Computed values

Within DFT (PBEsol), B4 W1 in Immm is found to have a formation energy of -0.16 eV/atom. As1 P1 Ta1 in P2/m (1/1 superlattice) was studied in PET-OMAD-S (machine-learned potential), where its volume equals 16.6 Å³/atom. Ge2 S1 Te1 in Cm was studied in DFT (PBEsol), where its hole mass (harmonic mean over directions) equals 0.071 m_e. An atomically thin sheet of Se1 Te1 W1 (bilayer, one layer rotated by 180°, Te directly above W) was studied in PBE+D3(BJ) (remark: doubtful), where its ionization energy equals 5.27 eV. Ge1 Li1 Mg1 Na1 O4 in C2/m (2/2 superlattice) was studied in DFT (PBE), where its calculated band gap equals 3.11 eV. Within r2SCAN meta-GGA, an atomically thin sheet of Ga1 Te1 (2L, θ = 180°, Te-over-hollow registry) is found to have a calculated band gap of 1.16 eV. An atomically thin sheet of Al1 Cd1 In1 S4 (2L, θ = 180°, S atop S) was studied in HSE06@PBE, where its calculated smallest direct gap equals 1.875 eV. Mo1 S2 Se2 W1 in P-6m2 (2/2 superlattice) was studied in DFT-LDA, where its hole mass (harmonic mean over directions) equals 0.749 m_e.